Simulation summary

DFT-PBEsol predicts that ReSTe [F-43m] (+2% biaxial strain in the (111) plane) has a ΔE vs. the undeformed cell of 7.865 meV atom⁻¹ and a half-trace of the in-plane stress tensor (compression negative) of 2.942 GPa.

PET-MAD-S 1.6 (machine-learned potential) gives a two-dimensional structure of MgCl$_2$ (-0.5% in-plane biaxial strain) a ΔE vs. the undeformed cell of 0.315 meV atom⁻¹ and a mean in-plane stress (σ$_{xx}$ + σ$_{yy}$)/2 (negative in compression) of -0.266 N/m.

CHGNet 0.3.0 (machine-learned potential) gives ScTaO4 [P21] (+4.5% shear strain between [100] and [010]) a ΔE vs. the undeformed cell of 6.562 meV atom⁻¹ and a τ of 4.072 GPa.

PET-OMat-S (machine-learned potential) predicts that FeB-type MnB [Pnma] (-0.75% uniaxial strain along [010]) has a ΔE vs. the undeformed cell of 0.673 meV atom⁻¹ and a uniaxial stress σ (positive in tension) of -3.282 GPa.

MACE-MPA-0 (machine-learned potential) gives PdSe2 [Pa-3] (+2% uniaxial strain along [010]) a ΔE vs. the undeformed cell of 1.183 meV atom⁻¹ and a uniaxial stress σ (positive in tension) of 0.844 GPa.

hybrid DFT (HSE06) gives Li$_3$PSe$_4$ [Pmn2$_1$] ((010)-plane biaxial strain: -2.4%, cell clamped out of plane) (remark: doubtful: two programs disagree under PBEsol) a ΔE vs. the undeformed cell of 5.404 meV atom⁻¹.

PET-OMat-S (machine-learned potential) gives In$_3$AlNAs$_3$ [P3m1] (+2.4% biaxial strain parallel to (0001)) a ΔE vs. the undeformed cell of 10.04 meV atom⁻¹ and a half-trace of the in-plane stress tensor (compression negative) of 2.642 GPa.

PET-MAD-S 1.6 (machine-learned potential) predicts that Pd4CuIn5 [P3m1] (-2% biaxial strain in the (0001) plane) has a ΔE vs. the undeformed cell of 3.456 meV atom⁻¹ and a half-trace of the in-plane stress tensor (compression negative) of -1.583 GPa.

PET-OMat-S (machine-learned potential) predicts that Ru2Co11NiZn2 [I4/mmm] (+2% biaxial strain in the (001) plane) has a ΔE vs. the undeformed cell of 4.952 meV atom⁻¹ and a half-trace of the in-plane stress tensor (compression negative) of 3.065 GPa.

MACE-MPA-0 (machine-learned potential) predicts that CrNi$_6$Sb [P4/mmm] ([110] axis strained uniaxially by -0.8%) has a ΔE vs. the undeformed cell of 0.526 meV atom⁻¹ and a uniaxial stress σ (positive in tension) of -1.762 GPa.

Stillinger-Weber (force field) gives Cd4S3Se [Pm] (+3% shear strain between [100] and [001]) a ΔE vs. the undeformed cell of 2.714 meV atom⁻¹ and a τ of 1.111 GPa.

optPBE-vdW predicts that Mg$_2$Hf$_2$Pt$_4$SbAs$_3$ [C2] (-2.4% biaxial strain parallel to (001)) has a ΔE vs. the undeformed cell of 12.62 meV atom⁻¹ and a half-trace of the in-plane stress tensor (compression negative) of -4.378 GPa.

LDA+U gives Cs$_2$UO$_2$Cl$_4$ [C2/m] ((001)-plane biaxial strain: +2.25%, cell clamped out of plane) a ΔE vs. the undeformed cell of 3.567 meV atom⁻¹ and a half-trace of the in-plane stress tensor (compression negative) of 0.897 GPa.

DFT (r2SCAN) gives Au$_8$In [I4/mmm] ([110] axis strained uniaxially by -0.75%) a ΔE vs. the undeformed cell of 0.062 meV atom⁻¹ and a uniaxial stress σ (positive in tension) of -0.153 GPa.

DFT (r2SCAN) predicts that Pb$_2$Sn$_2$S$_3$Te [Pmm2] ([100] axis strained uniaxially by -1.2%) has a ΔE vs. the undeformed cell of 0.731 meV atom⁻¹ and a uniaxial stress σ (positive in tension) of -0.655 GPa.

r²SCAN+D3(BJ) gives ordered SnTe$_{0.25}$S$_{1.75}$ [P3m1] (+3% biaxial strain parallel to (0001)) a ΔE vs. the undeformed cell of 18.48 meV atom⁻¹ and a half-trace of the in-plane stress tensor (compression negative) of 3.848 GPa.

PET-OMat-S (machine-learned potential) predicts that Co [P4$_1$32] (-1.5% biaxial strain parallel to (110)) has a ΔE vs. the undeformed cell of 4.849 meV atom⁻¹ and a half-trace of the in-plane stress tensor (compression negative) of -4.774 GPa.

PET-OMAD-S (machine-learned potential) predicts that Pd$_3$In [Pm$\bar{3}$m] ((110)-plane biaxial strain: +3.6%, cell clamped out of plane) has a ΔE vs. the undeformed cell of 39.82 meV atom⁻¹ and a half-trace of the in-plane stress tensor (compression negative) of 10.28 GPa.

MACE-MPA-0 (machine-learned potential) gives Mo$_3$Pt$_3$Co$_2$ [Pmm2] (+3% shear, axes [001] and [100]) a ΔE vs. the undeformed cell of 4.000 meV atom⁻¹ and a τ of 2.951 GPa.

EAM (force field) gives PtAuAg$_{10}$ [Cm] ([010] axis strained uniaxially by +0.8%) a ΔE vs. the undeformed cell of 0.515 meV atom⁻¹ and a uniaxial stress σ (positive in tension) of 1.221 GPa.

PET-OMat-S (machine-learned potential) gives Ti$_3$Au$_5$ [P4/mmm] (+1.5% shear, axes [001] and [100]) a ΔE vs. the undeformed cell of 0.749 meV atom⁻¹ and a τ of 0.929 GPa.

PET-OMat-S (machine-learned potential) gives MnCo$_4$Al$_5$ [P4/mmm] ([100] axis strained uniaxially by -0.75%) a ΔE vs. the undeformed cell of 0.377 meV atom⁻¹ and a uniaxial stress σ (positive in tension) of -1.402 GPa.

DFT (r2SCAN) predicts that AgCd$_2$AlSe$_4$ [Cm] ([100] axis strained uniaxially by -1.5%) has a ΔE vs. the undeformed cell of 0.823 meV atom⁻¹ and a uniaxial stress σ (positive in tension) of -0.599 GPa.

PET-MAD-S 1.6 (machine-learned potential) gives Hf$_2$WAl$_2$Ga [C2/m] (+4.5% shear, axes [001] and [010]) a ΔE vs. the undeformed cell of 8.526 meV atom⁻¹ and a τ of 3.575 GPa.

GFN1-xTB (tight binding) predicts that wurtzite InN [P63mc] (+2.25% shear strain between [1-100] and [11-20]) has a ΔE vs. the undeformed cell of 0.847 meV atom⁻¹ and a τ of 0.695 GPa.

PET-OMat-S (machine-learned potential) predicts that Ba$_2$CrNbO$_6$ [Fm$\bar{3}$m] ([111] axis strained uniaxially by -0.8%) (remark: not the ground state) has a ΔE vs. the undeformed cell of 0.663 meV atom⁻¹ and a uniaxial stress σ (positive in tension) of -1.952 GPa.

PET-MAD-S 1.6 (machine-learned potential) gives Zr6Ge2N [P-31m] (+2% biaxial strain in the (11-20) plane, other dimensions held) a ΔE vs. the undeformed cell of 10.89 meV atom⁻¹ and a half-trace of the in-plane stress tensor (compression negative) of 3.980 GPa.

rev-vdW-DF2 gives TeP$_2$O$_6$F$_2$ [P$\bar{3}$] (+2% biaxial strain parallel to (0001)) a ΔE vs. the undeformed cell of 1.152 meV atom⁻¹ and a half-trace of the in-plane stress tensor (compression negative) of 0.883 GPa.

DFT (r2SCAN) gives Zr$_4$NO [I4$_1$md] ([001] axis strained uniaxially by -1%) a ΔE vs. the undeformed cell of 1.596 meV atom⁻¹ and a uniaxial stress σ (positive in tension) of -3.166 GPa.

rev-vdW-DF2 gives InGa$_2$TeSe$_2$ [P3m1] (+1% biaxial strain parallel to (0001)) a ΔE vs. the undeformed cell of 1.336 meV atom⁻¹ and a half-trace of the in-plane stress tensor (compression negative) of 0.789 GPa.

PET-OMat-S (machine-learned potential) gives Sn$_4$CGe$_3$ [P3m1] (+1.8% shear, axes [0001] and [1$\bar{1}$00]) a ΔE vs. the undeformed cell of 0.632 meV atom⁻¹ and a τ of 0.416 GPa.

MACE-MPA-0 (machine-learned potential) gives Mg$_2$LaSmCu$_4$ [P$\bar{6}$m2] ([0001] axis strained uniaxially by -0.5%) a ΔE vs. the undeformed cell of 0.065 meV atom⁻¹ and a uniaxial stress σ (positive in tension) of -0.205 GPa.